First-principles data

orthorhombic Ni2O3 (Fddd) | r²SCAN+U | ΔE_f: -0.92 eV atom⁻¹ [lab value: Ni2O3 (phase not stated): formation enthalpy = -489.5 kJ/mol]